vdW-DF3-opt1 gives Rh2Sn3 (P6_3/mmc, #194) (remark: doubtful: it includes the strain energy of another functional's geometry) a formation energy from the elements of -0.40 eV/atom.
DFT (r2SCAN) gives Ta5WPt2 (P-4m2, #115) a formation energy from the elements of -0.38 eV/atom.
PET-OMAD-S (machine-learned potential) predicts that Cu4Ag2Al9 (C2, #5) has a formation energy from the elements of -0.08 eV/atom.
DFT (r2SCAN) predicts that ZrTiGe (P-62m, #189) has a formation energy from the elements of -0.58 eV/atom.
r2SCAN+rVV10 gives zinc orthosilicate-V (remark: doubtful: it includes the strain energy of another functional's geometry) a formation energy from the elements of -2.24 eV/atom. Experiment gives Zn2SiO4 (R-3) a formation enthalpy of -1636.7 kJ/mol (298 K).
MACE-MPA-0 (machine-learned potential) predicts that a two-dimensional structure of Pb2CdO2I2 (C2/m, #12) (thickness 1 layer) (remark: doubtful: it includes the strain energy of another functional's geometry) has a formation energy from the elements of -1.07 eV/atom.
DFT (PBEsol) predicts that BaCuBi (I4_1md, #109) has a formation energy from the elements of -0.52 eV/atom.
DFT (r2SCAN) predicts that ordered InAs0.8Sb0.2 (Imm2, #44) has a formation energy from the elements of -0.35 eV/atom.
DFT (PBEsol) predicts that Sc6RuTeSe (P-6, #174) has a formation energy from the elements of -0.81 eV/atom.
DFT (r2SCAN) gives Pd2AuSn4 (R-3m) a formation energy from the elements of -0.34 eV/atom.
DFT (LDA) predicts that NiNb2S4TeSe (P-1, #2) (remark: doubtful: it includes the strain energy of another functional's geometry) has a formation energy from the elements of -0.82 eV/atom.
hybrid DFT (HSE06) predicts that Mg5YAg6 (P2/m, #10) has a formation energy from the elements of -0.23 eV/atom.
DFT (PBEsol) gives YAuCuSi2 (I-4m2) a formation energy from the elements of -0.67 eV/atom.
vdW-DF-C09 predicts that TaTi2Nb3Pt2 (C2) (remark: doubtful: it includes the strain energy of another functional's geometry) has a formation energy from the elements of -0.54 eV/atom.
hybrid DFT (HSE06) predicts that Cr3PtAu4 (Cmmm, #65) (remark: not the ground state) has a formation energy from the elements of -0.11 eV/atom.
rVV10 predicts that ordered W0.8Mo0.2S1.2Te0.8 (Cm, #8) has a formation energy from the elements of -0.53 eV/atom.